DFT results

* Hf2PdN [Cmcm]: r2SCAN V/N 14.9 A^3/atom
* GaIrCl6 [C2]: HSE06 calculated band gap 3.75 eV
* BaBr3 [P21/m]: r2SCAN+rVV10 5p-projected electron count per Ba site in the occupied bands 6.0, Ba 5p-band center vs. EF (occupied states) -12.41 eV, 4p-projected electron count per Br site in the occupied bands 5.5, Br 4p-band center vs. EF (occupied states) -2.49 eV
* AgAuC4S4O12F12 [C2/c]: r2SCAN+rVV10 shifted to the HSE06 gap long-wavelength refractive index 1.67, optical dielectric constant 2.78, refractive index at 589 nm 1.65, birefringence in the long-wavelength limit 0.138, refractive-index anisotropy at 589 nm 0.142, direct absorption onset at α = 1 μm⁻¹ 2.04 eV
* TiMo(PO4)3 [R3c]: r2SCAN+U V/N 13.6 A^3/atom
* MgTiRhIn [P4mm]: r2SCAN E_f -0.51 eV atom⁻¹
* Cr2Ni5Rh [Immm]: r2SCAN unscreened Drude plasma energy 4.96 eV, lowest principal unscreened plasma frequency 4.83 eV, −ε′/ε″ (633 nm) 0.35, solar absorptance of an opaque sample 31 %, visible light transmission (VLT) through a 10 nm film 18 %, hyperbolic bandwidth 0.00 eV
* Ba2Pd12P7 [P-3]: r2SCAN average partial charge on barium by Bader partitioning 1.26 e, average partial charge on palladium by Bader partitioning -0.07 e, average partial charge on phosphorus by Bader partitioning -0.24 e
* YAgGa2 [Cmcm]: r2SCAN L* 80, CIELAB a* (+ red, − green) -3, yellowness (b*) 4, chroma C* 5
* C15 ZrV2 [Fd-3m]: r2SCAN Zr 4d partial density of states at the Fermi level per eV per Zr atom 1.19, V 3d partial density of states at the Fermi level per eV per V atom 1.17
* MnCr2Se4 [C2/m]: r2SCAN average QTAIM atomic volume of Mn 12.1 Å^3, average QTAIM atomic volume of Cr 10.7 Å^3, average QTAIM atomic volume of Se 27.5 Å^3
* V2Mn3Ga3 [Immm]: r2SCAN average QTAIM atomic volume of V 12.1 Å^3, average QTAIM atomic volume of Mn 13.3 Å^3, average QTAIM atomic volume of Ga 16.2 Å^3
* SrNiGe [Pnma]: r2SCAN 3d-projected electron count per Ni site in the occupied bands 9.0, Ni 3d-band center vs. EF (occupied states) -1.96 eV, 4s-projected electron count per Ge site in the occupied bands 1.6, Ge 4s-band center vs. EF (occupied states) -8.65 eV, 4p-projected electron count per Ge site in the occupied bands 3.6, Ge 4p-band center vs. EF (occupied states) -2.51 eV
* Ba3LaS4 [Cmmm]: r2SCAN+rVV10 E_f -2.42 eV atom⁻¹
* Ti2Fe2RuIrGa2 [P-4m2]: r2SCAN density 10 g/cm^3
* Cu2PuBr6 [P21/c]: r2SCAN+rVV10 convex hull distance ΔE_hull 23 meV atom⁻¹, atomisation energy per atom 3.38 eV atom⁻¹, density 5.58 g/cm^3, formation energy with SOC -1.070 eV atom⁻¹
* CsHgVBr6 [C2]: HSE06 largest sphere-integrated V moment magnitude 1.83 μB
* Y2RhSb [Amm2]: r2SCAN shortest Y–Rh bond length 2.85 Å, shortest Rh–Sb bond length 2.86 Å
* Rb2U3TcO12 [R-3m]: HSE06 calculated band gap 2.51 eV
* Ti5Ge3C [P63/mcm]: r2SCAN elastic tensor component C11 313 GPa, elastic tensor component C12 86.9 GPa, elastic tensor component C13 72.2 GPa, elastic tensor component C33 276 GPa, elastic tensor component C44 108 GPa
* C15H20O2 [Cc]: HSE06 calculated band gap 5.03 eV
* Cs2Cu2IrO6 [R-3m]: r2SCAN+U average partial charge on cesium by Bader partitioning 0.87 e, average partial charge on copper by Bader partitioning 0.93 e, average partial charge on iridium by Bader partitioning 2.35 e, average partial charge on oxygen by Bader partitioning -0.99 e
* Hf3ZrAl8 [P3m1]: r2SCAN DOS(EF) (with SOC) 0.26 per eV per atom, spin-orbit-corrected cohesive energy E_coh 4.90 eV atom⁻¹
* K5AmO5 [C2/m]: r2SCAN shortest Am–O bond length 2.08 Å, shortest K–O bond length 2.58 Å
* Na2Al2Te3S [C2]: r2SCAN+rVV10 shortest Al–S bond length 2.26 Å, shortest Al–Te bond length 2.61 Å, shortest Na–S bond length 2.79 Å
* NiSb(PO4)2 [P21/m]: r2SCAN+U nickel electric field gradient (Vzz) -9.82 ×10²¹ V/m², ηQ(Ni) 0.04, absolute value of the nuclear quadrupole coupling constant of nickel 38.5 MHz, highest Ni NQR frequency 19.2 MHz, antimony electric field gradient (Vzz) -4.67 ×10²¹ V/m², ηQ(Sb) 0.07
* Ba2Pd3AgGa4 [P-4m2]: r2SCAN plasma frequency 4.19 eV, root mean square (RMS) electron velocity on the Fermi surface 5.14 ×10⁵ m/s, resistivity–mean free path product (ρλ) 15.4 ×10⁻¹⁶ Ω m², minimum plasma frequency 3.07 eV, largest intraband plasma frequency 4.66 eV, ρ0λ along the best axis 12.2 ×10⁻¹⁶ Ω m²
* CaAu10Al2 [Fmmm]: r2SCAN unscreened Drude plasma energy 5.02 eV, lowest principal unscreened plasma frequency 4.66 eV, −ε′/ε″ (633 nm) 0.97, solar absorptance of an opaque sample 26 %, visible light transmission (VLT) through a 10 nm film 28 %, hyperbolic bandwidth 0.00 eV
* GdAtCl2 [C2/m]: r2SCAN+rVV10 chlorine electric field gradient (Vzz) -3.67 ×10²¹ V/m², ηQ(Cl) 0.55, absolute value of the nuclear quadrupole coupling constant of chlorine 7.25 MHz, highest Cl NQR frequency 3.81 MHz
* LaCu9Al4 [I4/mcm]: r2SCAN La 5d partial density of states at the Fermi level per eV per La atom 1.02, La 4f partial density of states at the Fermi level per eV per La atom 0.099, Cu 3d partial density of states at the Fermi level per eV per Cu atom 0.13, Al 3p partial density of states at the Fermi level per eV per Al atom 0.63
* Li2PaTi2S6 [C2/m]: r2SCAN density of states at the Fermi energy 0.20 per eV per atom
* C10H18N4O4S3 [P-1]: r2SCAN+rVV10 effective mass of holes at 10° to the a-axis 1.9 m0, effective hole mass along a direction 12 degrees from the crystallographic b axis 7.7 m0, hole effective mass at 6 degrees from the direction perpendicular to the ab plane 25 m0